DFT results

At the rVV10 level, an atomically thin sheet of MnNiSTe [R3m, #160] (1L) shows a formation energy of -0.24 eV/atom. According to MS0, Sn substituting for In (4-fold site) in MgMnIn4S8 [R3m] (1 in 8) (remark: not the ground state) has a density of states within about 0.4 eV of the Fermi level of 0.089 states/eV per atom, a spin polarisation near the Fermi level of 49.01 %, a net spin moment of the cell of 9.011 μB and a largest spin moment on one atom of 4.403 μB. At the HSE06 level, a neutral Mo-on-Nb antisite in Nb2V5Mo5 [C2/m] (36-atom cell) shows a density of states within about 0.4 eV of the Fermi level of 0.696 states/eV per atom. According to WC, a Mo atom occupying a Cu lattice site in delafossite copper indium oxide [R-3m, #166] (1 in every 7 substituted) (remark: doubtful: the moment doesn't fit the electron count, so bands are partly filled on this k-mesh) has a net spin moment of the cell of 4.603 μB and a largest spin moment on one atom of 3.438 μB.